An atomically thin sheet of VReS4 (in-plane strain: -2%, biaxial) was studied in HSE06 hybrid DFT, where its electron affinity equals 4.10 eV. Within r2SCAN meta-GGA, HfZn2Ge in #123 is found to have an enthalpy of formation of -0.31 eV/atom.